r2SCAN ΔSCF on r2SCAN+rVV10 geometries predicts that a surface Ge atom (bonded to 2 Ge, and to C of the adsorbate; 0.6 Å below the adsorbate-free surface's top heavy atom) beside reacted CH2 (inserted into a surface Ge-Ge bond) on Ge(100)-p(2×2) (clean, buckled dimers) (surface coverage 0.78 nm⁻²) (remark: a 3p hole stands in for the 3d one; other products may be lower; less sure, as electrons probably drifted into a level that the hole pulls down) has a Ge 3d5/2 core-level binding energy (CLBE, from the surface's pre-adsorption vacuum level, aligned to one measured peak) of 34.07 eV, a Ge 3d5/2 core-level shift with respect to the substrate line of 0.27 eV and a Ge 3d5/2 core-level shift from the substrate line (final-state part only) of -0.13 eV. PBEsol ΔSCF on r2SCAN+rVV10 geometries gives a surface Ge atom (bonded to H, Si and Ge, and to C of the adsorbate; 1.4 Å below the adsorbate-free surface's top heavy atom) beside reacted hexafluoroacetylacetone (enol) (inserted into a surface Ge-Si bond) on dimer-reconstructed Si$_{0.5}$Ge$_{0.5}$(100) bearing OH on Si and H on Ge in all dimers, in an alternating left-right pattern along the row (surface coverage 0.82 nm⁻²) (remark: its lab check passed, but had no case like this; one random arrangement of the alloy; a 3p hole stands in for the 3d one; other products may be lower) a Ge 3d5/2 core-level binding energy (CLBE, from the surface's pre-adsorption vacuum level, aligned to one measured peak) of 33.99 eV and a Ge 3d5/2 core-level shift with respect to the substrate line of 0.62 eV.